Computed values

O8Pb3Sb2 (#12) by HSE06 => calculated band gap E_g 3.03 eV
Ca2CoO6P (#225) by PBEsol => cell volume per atom 9.8 Å^3/atom
AsSSc4SeTe (#74), Imma-ordered, unlike-pair fraction 50% by BEEF-vdW => ΔH_f -1.49 eV/atom
SnS2 (stannic sulfide) (#166), at 4 GPa by LDA => calculated band gap E_g 0.50 eV [lab value: SnS2 (CdI2 type, berndtite, P-3m1) at ambient pressure: band gap 2.2 eV]